DFT results

Crystal, Symmetry, System, Theory, Remark, "Binding energy of interstitial N to the vacancy (positive if they attract, without zero-point energy) [eV]", "Binding energy of interstitial N to the vacancy (positive if they attract, with zero-point energy from r2SCAN) [eV]"
Ti5Si3, P63/mcm, "N trapped at a vacancy of Ti, the lowest of the inequivalent Ti sites, N next to 5 Ti", r²SCAN+rVV10 on rescaled r²SCAN geometries, not checked against measurements; includes the vacancy's move to another kind of site; a site further from the vacancy may bind it more, -1.16, -1.16